Cd2 Hg2 S1 Se3 in P3m1, neutral vacant selenium site (Va_Se) (site 2 of 3), 32-atom host supercell, chemical potentials taken from the elemental phases | SCAN+rVV10 (remark: doubtful: it includes the strain energy of another functional's geometry) | ΔE_f: 1.88 eV
Li2BaAs2 in I4/mmm, neutral Li vacancy, 45-atom cell, from the pure elements | r²SCAN (remark: doubtful) | ΔE_f: 1.48 eV
InAl3As3Sb in P1, neutral Sb-on-Al antisite (next to 2 As and 2 Sb), 32-atom cell, from the pure elements | MACE-MPA-0 (machine-learned potential) | ΔE_f: 1.44 eV
Au1 Cu5 in P-62m, neutral vacant copper site (Va_Cu) (next to 2 Au and 10 Cu), 36-site supercell, μ_Cu at the Cu-rich limit | PBEsol (remark: doubtful) | ΔE_f: 0.99 eV